r²SCAN run on ScW5Mo6 (Immm) finished: imaginary part of the dielectric constant due to interband transitions at 0.5 eV = 66, imaginary part of the dielectric constant due to interband transitions at 0.75 eV = 44, imaginary part of the dielectric constant due to interband transitions at 1 eV = 37, imaginary part of the dielectric constant due to interband transitions at 1.25 eV = 35, imaginary part of the dielectric constant due to interband transitions at 1.5 eV = 33, imaginary part of the dielectric constant due to interband transitions at 2 eV = 24
r²SCAN+rVV10 run on RhLaCa (R-3m) finished: hyperbolic spectral bandwidth Δ(ħω) = 0.00 eV, mean imaginary part of the interband dielectric function from 800 to 2500 nm = 30
r²SCAN run on Al4MnLa (Pmma) finished: enthalpy of formation = -0.37 eV/atom
r²SCAN run on CsCl-type AlGd (Pm-3m) finished: average QTAIM charge of Gd = 1.12 e, average QTAIM charge of Al = -1.12 e
r²SCAN run on TaRuRhGe (I-4m2) finished: imaginary part of the dielectric constant due to interband transitions at 3 eV = 29, imaginary part of the dielectric constant due to interband transitions at 5 eV = 15
r²SCAN+rVV10 run on CuYCsBr6 (P1) finished: CBM effective mass = 6.50 m₀
r²SCAN+rVV10 run on antimony trisulfide (R-3m), 121Sb Mössbauer spectroscopy finished: chemical isomer shift of antimony with respect to InSb = -7.97 mm/s, Sb Mössbauer quadrupole coupling constant e²qQ = 0.39 mm/s, antimony electric field gradient (Vzz) = -0.90 ×10²¹ V/m², η of the EFG at Sb = 0.00
r²SCAN run on infinite-layer CuCaO2 finished: basal-plane hole effective mass = 0.30 m₀
HSE06 run on C8H5ClN2O6 (P-1) finished: calculated min. direct gap = 3.88 eV, calculated Eg^SOC = 3.87 eV
r²SCAN run on thallium zinc phosphate (P2_1) finished: distance to the convex hull = 0.0 meV per atom, cohesive energy = 4.61 eV/atom, crystallographic density Dx = 5.75 g cm⁻³, formation energy with SOC = -1.968 eV/atom
r²SCAN+rVV10 run on SnLa2SrO (P4/mmm), 119Sn Mössbauer spectroscopy finished: Sn isomer shift δ (vs. CaSnO3 or SnO2) = 1.74 mm/s, ΔEQ(Sn) = 0.01 mm/s
r²SCAN run on Rh5W (Amm2) finished: Rh–Rh nearest-neighbor distance = 2.67 Å, first-neighbor distance r(W–Rh) = 2.67 Å